Calculated properties

With DFT (PBEsol), we obtain for TiVW2 (space group Cmmm) a Poisson's ratio (Hill average) of 0.356, a longitudinal speed of sound in a polycrystal of 5.058 km/s, a transverse speed of sound in a polycrystal of 2.388 km/s and an elastic Debye temperature of 324.6 K.
Calculations on Sn5Si2C (space group P3m1) with LAK yield an energy of formation of 0.47 eV per atom.
With OFR2, we obtain for MoCu2Al (space group P2/m) (on the lattice of TiCu2Al) (remark: doubtful) a mean Fermi velocity of 3.329 10⁵ m/s.
With DFT (r2SCAN), we obtain for Au2Sn (space group Cmc21) a calculated band gap of 0.00 eV.
With hybrid DFT (HSE06), we obtain for CuAl2-type In2Cu a lowest optical phonon at the zone centre (negative if imaginary) of 68.48 cm⁻¹.
With DFT (PBEsol), we obtain for ZnSe (space group P3m1) (+1% biaxial strain in the (0001) plane) an energy relative to the unstrained cell of 1.799 meV/atom and a mean in-plane stress, positive in tension of 1.273 GPa.
Calculations on CaAu2AgZn2 (space group P-3m1) with BEEF-vdW yield a density of states within about 0.2 eV of the Fermi level of 0.386 states/eV per atom.
With DFT (PBEsol), we obtain for ScInSe2 (space group R3m) (remark: without LO-TO splitting) a top optical phonon of 273 cm⁻¹.